Computed values

| Formula | Space group | Theory | Result |
|---|---|---|---|
| Li2CdPuCl8 | P2/m | r2SCAN+U | net magnetization 0.3 μB/atom |
| Sr2Ni3PtGe4 | P-4m2 | DFT-r2SCAN | C11 158 GPa; C12 41.2 GPa; C13 82.0 GPa; C33 141 GPa; C44 60.2 GPa; C66 21.5 GPa |
| Co6OF11 | Amm2 | r2SCAN+U | electron effective mass for density of states calculations 10 m0; effective conduction band density of states (300 K) 8.4e+20 cm^-3; ΔE to next CB (same spin) 0.35 eV; energy offset to the CBM of the other spin channel 2.30 eV; effective hole mass 8.7 m0; hole density-of-states effective mass 5.8 m0 |
| Eu2ScMoO6 | P21/c | DFT-HSE06 | theoretical electronic band gap 0.1 eV |
| SrNi5P3 | Cmcm | DFT-r2SCAN | spectral width of the indefinite-permittivity range 0.00 eV; mean interband ε″ (800–2500 nm) 33 |
| La3Ag2Al | P-3m1 | DFT-r2SCAN | mean atoms-in-molecules (AIM) basin volume for La 25.4 Å³; mean atoms-in-molecules (AIM) basin volume for Ag 30.0 Å³; mean atoms-in-molecules (AIM) basin volume for Al 31.8 Å³ |
| Ca5Cr3O13 | P1 | r2SCAN+U | C44 34.0 GPa; C55 34.8 GPa; C66 29.8 GPa; C14 -2.3 GPa; C15 0.1 GPa; C16 0.0 GPa |
| La2GdMg3Rh2Pt | Amm2 | DFT-r2SCAN | magnitude of the Gd quadrupole coupling constant 108 MHz; highest Gd NQR frequency 54.3 MHz; principal EFG component V_zz at the Rh site 6.85 ×10²¹ V/m²; asymmetry parameter η of the Rh EFG tensor 0.70 |
| C16H8Cl2Cu2N4O2 | P-1 | r2SCAN+rVV10 | magnitude of the O quadrupole coupling constant 10.3 MHz; highest O NQR frequency 3.10 MHz; principal EFG component V_zz at the Cl site 7.29 ×10²¹ V/m²; asymmetry parameter η of the Cl EFG tensor 0.98; magnitude of the Cl quadrupole coupling constant 14.4 MHz; highest Cl NQR frequency 8.27 MHz |
| Cs4PuF7 | C2/m | DFT-r2SCAN | shortest Pu–F bond length 2.25 Å; shortest Cs–F bond length 2.74 Å |
| Cs3CrO4 | C2 | r2SCAN+U | cesium 5p occupation number per atom 5.9; centroid of the occupied Cs 5p PDOS (E_VBM = 0) -9.57 eV; chromium 3d occupation number per atom 4.0; centroid of the occupied Cr 3d PDOS (E_VBM = 0) -4.94 eV; oxygen 2p occupation number per atom 5.0; centroid of the occupied O 2p PDOS (E_VBM = 0) -3.86 eV |
| MoRh2Al8 | Immm | DFT-r2SCAN | shear modulus μ 93.0 GPa; Young's modulus E 231 GPa; Poisson ratio 0.24; theoretical density 5.20 g/cm^3; bulk modulus 147 GPa; universal anisotropy factor A_U 0.29 |
| BaRh6Sb4 | P-6m2 | DFT-r2SCAN | imaginary part of the dielectric constant due to interband transitions at 0.5 eV 40; imaginary part of the dielectric constant due to interband transitions at 0.75 eV 24; imaginary part of the dielectric constant due to interband transitions at 1 eV 25; imaginary part of the dielectric constant due to interband transitions at 1.25 eV 25; imaginary part of the dielectric constant due to interband transitions at 1.5 eV 25; imaginary part of the dielectric constant due to interband transitions at 2 eV 22 |
| RuMo2Se4 | P1 | DFT-r2SCAN | mean atoms-in-molecules (AIM) basin volume for Ru 14.6 Å³; mean atoms-in-molecules (AIM) basin volume for Mo 13.5 Å³; mean atoms-in-molecules (AIM) basin volume for Se 27.6 Å³ |
| ordered SnSe1.5S0.5 | Pm | r2SCAN+rVV10 shifted to the HSE06 gap | theoretical absorption onset relative to the band gap 0.57 eV; direct-transition absorption onset at α = 10 × 10⁴ cm⁻¹ 2.29 eV; α_dir(589 nm) 4.0 per μm; ideal solar conversion efficiency of a 0.5 micron thick PV cell without phonon-assisted absorption 17.0 % |
| Ni2Mn3Cr(PO4)6 | P1 | r2SCAN+U | hole effective mass m_h* at 6° to the [1−1−1] axis 1.5 m0; hole effective mass m_h* at 6° to the [1−11] axis 4.4 m0; hole effective mass m_h* at 2° to the [11−1] axis 31 m0 |